First-principles data

P63mc ZnO(0001)A on P63/mmc MoSe2(0001)
functional: r2SCAN+rVV10 with HSE06 band edges
valence band lineup (ZnO measured from MoSe2): -0.367 eV
conduction band lineup (ZnO measured from MoSe2): 0.754 eV

Fm-3m Rh(111) on Pnma NiGe(001), fit 2
functional: r2SCAN+rVV10
work of separation: 3.44 J/m2
shortest interatomic distance across the interface: 2.29 angstrom
Φ(Rh) − Φ(NiGe): 0.695 eV

Al0.6875Ga0.3125P0.25Sb0.75/GaAs1−xSbx (x = 0.5) interface, pseudomorphic on InP(001)
functional: HSE06 + SOC
conduction band lineup (GaAs0.5Sb0.5 measured from Al0.6875Ga0.3125P0.25Sb0.75): -0.427 eV
valence band lineup (Al0.6875Ga0.3125P0.25Sb0.75 measured from GaAs0.5Sb0.5): -0.105 eV
calculated energy gap of Al0.6875Ga0.3125P0.25Sb0.75: 1.27 eV
calculated energy gap of GaAs0.5Sb0.5: 0.741 eV

pyrochlore Gd2Sn2O7(110) deposited on cubic GaP(110)
functional: r2SCAN+rVV10 with HSE06 band edges
remark: 4f levels left out
valence band lineup (Gd2Sn2O7 measured from GaP): -2.60 eV
conduction band lineup (Gd2Sn2O7 measured from GaP): -0.262 eV

Pm-3m ScPt(111) on R-3m Cs2O(0001)
functional: r2SCAN+rVV10
remark: this method failed a lab check: work of separation
work of separation: 0.548 J/m2

F-43m VFeSb(110) on P42/mnm SnO2(100)
functional: r2SCAN+rVV10 with HSE06 band edges
valence band lineup (VFeSb measured from SnO2): 2.77 eV
conduction band lineup (VFeSb measured from SnO2): 1.36 eV

Fm-3m LaSb(100) on Pm-3m SrTiO3(110)
functional: r2SCAN+rVV10 with HSE06 band edges
remark: this method failed a lab check: a barrier's change between two metals on one substrate
n-SBH: 0.146 eV
p-SBH: 3.19 eV

rhombohedral KErTe2(0001)/trigonal TiS2(0001) stack
functional: r2SCAN+rVV10
work of separation: 0.489 J/m2
shortest interatomic distance across the interface: 3.07 angstrom
interfacial dipole energy: -3.77 eV

tetragonal NbP(103)/orthorhombic ThSe2(001) stack
functional: r2SCAN+rVV10
remark: this method failed a lab check: work of separation
work of separation: 1.20 J/m2

1L WSe2 in contact with Rh(111)
functional: r2SCAN+rVV10 with HSE06 band edges
remark: this method failed a lab check: a barrier's change between two contacts, against spectra
n-SBH: 0.966 eV
p-SBH: 0.783 eV

Cu2WS4/WSe2 vdW heterojunction
functional: r2SCAN+rVV10
interlayer binding energy: 14.4 meV Å⁻²
interlayer distance: 3.35 angstrom
interface dipole potential step: 0.0485 eV

orthorhombic Rb2PtS2(001) deposited on orthorhombic YAlO3(001)
functional: r2SCAN+rVV10 with HSE06 band edges
valence band lineup (Rb2PtS2 measured from YAlO3): 4.75 eV
conduction band lineup (Rb2PtS2 measured from YAlO3): -0.191 eV

tetragonal Sr2ZnN2(110)/NaCl-type KI(110) stack
functional: r2SCAN+rVV10
work of separation: 0.363 J/m2
shortest interatomic distance across the interface: 2.91 angstrom
interfacial dipole energy: 0.162 eV

Fm-3m PbTe(110) on Pm-3m KMgH3(110)
functional: r2SCAN+rVV10 with HSE06 band edges
valence band lineup (PbTe measured from KMgH3): 1.82 eV
conduction band lineup (PbTe measured from KMgH3): -1.42 eV

I4/mmm TiAl3(001) on Cmcm Gd3NbO7(010)
functional: r2SCAN+rVV10
remark: this method failed a lab check: work of separation
work of separation: 1.24 J/m2

Ru2MgSi (Cmcm, orthorhombic)
functional: DFT (r2SCAN)
volumetric mass density: 7.46 g/cm³
E_compound − E_competing phases: 21 meV atom⁻¹
atomisation energy per atom: 5.15 eV/atom
Fermi-level density of states: 0.38 per eV per atom